Simulation summary

| compound | space group | method | remark | net magnetization [μB per atom] |
|---|---|---|---|---|
| Cu2SnZr | P63/mmc, No. 194 | LDA | - | 0.0 |
| CrB-type GeY | - | r²SCAN | - | 0.0 |
| ScMoC2 | P63/mmc | r²SCAN | - | 0.0 |
| Ca3LaBi2 | I4mm | r2SCAN+rVV10 | the magnetic order is undecided | 0.1 |
| BC4KN4 | I41/a, No. 88 | r²SCAN | - | 0.0 |
| InNaO2 | P63/mmc, No. 194 | r²SCAN | - | 0.0 |
| CaMgSi | P4/nmm, No. 129 | r²SCAN | - | 0.0 |
| Si3Sr5 | I4/mcm, No. 140 | r²SCAN | - | 0.0 |
| LiLuO2 | Pnma, No. 62 | r²SCAN | - | 0.0 |
| Li2Al2SiS6 | Fdd2 | r²SCAN | - | 0.0 |
| Sr3CdZn5O9 | Cc | r²SCAN | - | 0.0 |
| N2OSi2 | Cmc21, No. 36 | r²SCAN | - | 0.0 |
| InKO | C2/m, No. 12 | r2SCAN+rVV10 | - | 0.0 |
| HgSn5 | P6/mmm, No. 191 | r²SCAN | - | 0.0 |
| Au3GeTl | Amm2, No. 38 | r²SCAN | - | 0.0 |
| akimotoite (MgSiO3) | R-3 | r²SCAN | - | 0.0 |
| LiMgGa | P3m1 | r²SCAN | - | 0.0 |
| AuLi3N4 | P-3m1, No. 164 | r²SCAN | - | 0.0 |
| L21 MgNi2Sb | - | r²SCAN | - | 0.0 |
| BaCu2P2 | I4/mmm | GGA-PBEsol | - | 0.0 |
| Cu2HgS4Si | I-4, No. 82 | r²SCAN | - | 0.0 |
| ThFe2 | Fd-3m | r²SCAN | - | 1.3 |
| GaMg2Pt | P63/mmc, No. 194 | r²SCAN | - | 0.0 |
| N4Si2W | R3m, No. 160 | r²SCAN | - | 0.0 |
| LiSmSe2 | P3m1 | r²SCAN | 4f moments left out | 0.0 |
| CsRb2 | P63/mmc, No. 194 | r²SCAN | - | 0.0 |
| B2NiSc2 | P-6m2, No. 187 | r²SCAN | - | 0.0 |
| I3Tl | Pnma, No. 62 | r2SCAN+rVV10 | - | 0.0 |
| MoO2(OH) | P1 | r2SCAN+rVV10 | - | 0.0 |
| CdIn2SiP4 | I-42m | r²SCAN | - | 0.0 |
| KPd3Bi4 | R-3m | r²SCAN | - | 0.0 |
| Na6OS2 | R-3, No. 148 | r²SCAN | - | 0.0 |